Simulation summary

An O atom (in C2H6O3P; bonded to P; accepting 2 H bonds from O) of the adsorbed product of the step O-H* + PO(OMe)3 → O-PO(OMe)2* + MeOH on hydroxylated α-cristobalite SiO2(101) (single silanols, 4.9 OH/nm²) (adsorbed at an areal density of 0.61/nm²) was studied in r2SCAN ΔSCF on r2SCAN+rVV10 geometries (remark: its lab check passed, but had no case like this; the product may have lower forms), where its core-level O 1s binding energy (from the vacuum level of the adsorbate-free surface, calibrated to one measured line) equals 537.45 eV, its core-level O 1s binding-energy shift (relative to the substrate's own line) equals -0.53 eV, its initial-state part of the O 1s shift (relative to the substrate's own line) equals -0.46 eV and its final-state (screening) part of the O 1s shift (relative to the substrate's own line) equals -0.07 eV.
Within PBEsol ΔSCF on r2SCAN+rVV10 geometries, an O atom (bonded to H and C, and to Hf of the surface; donating an H bond to O) of intact adsorbed CF3COOH on clean m-HfO2(-111) (adsorbed at an areal density of 0.76/nm²) (remark: its lab check passed, but had no case like this; at best metastable, as a reacted form is lower; a bond of the surface opens) is found to have a core-level O 1s binding energy (from the vacuum level of the adsorbate-free surface, calibrated to one measured line) of 538.09 eV and a core-level O 1s binding-energy shift (relative to the substrate's own line) of 2.44 eV.
An O atom (bonded to C and Si, and to Ti of the surface) of intact adsorbed SiMe3(OMe) on bare TiO2 anatase (101) surface (adsorbed at an areal density of 0.86/nm²) was studied in PBEsol ΔSCF on r2SCAN+rVV10 geometries (remark: its lab check passed, but had no case like this), where its core-level O 1s binding energy (from the vacuum level of the adsorbate-free surface, calibrated to one measured line) equals 538.13 eV and its core-level O 1s binding-energy shift (relative to the substrate's own line) equals 2.46 eV.
A surface O atom (bonded to 2 Zr, and to Hf of the adsorbate; level with the adsorbate-free surface's top heavy atom; one of 2 alike) beside reacted Hf(NMe2)4 (turned into C8H26HfN4 (with H2 from the slab, on O)) on surface-hydroxylated m-ZrO2(001) (7.5 OH_br/nm²) (adsorbed at an areal density of 0.93/nm²) was studied in HSE06 ΔSCF on r2SCAN+rVV10 geometries (remark: its lab check passed, but had no case like this; other products may be lower), where its core-level O 1s binding energy (from the vacuum level of the adsorbate-free surface, calibrated to one measured line) equals 534.56 eV and its core-level O 1s binding-energy shift (relative to the substrate's own line) equals -0.48 eV.
Within HSE06 ΔSCF on r2SCAN+rVV10 geometries, a surface O atom (bonded to H and 2 Al, and to Ga of the adsorbate; donating 2 H bonds to O; 0.2 Å above the adsorbate-free surface's top heavy atom; one of 2 alike) beside reacted Ga2Cl6 (split into 2 × Cl3Ga (on O)) on α-Al2O3 (0001) (hydroxylated, bridging OH: 15.3 nm⁻²) (adsorbed at an areal density of 0.73/nm²) (remark: its lab check passed, but had no case like this; other products may be lower) is found to have a core-level O 1s binding energy (from the vacuum level of the adsorbate-free surface, calibrated to one measured line) of 536.41 eV and a core-level O 1s binding-energy shift (relative to the substrate's own line) of 2.25 eV.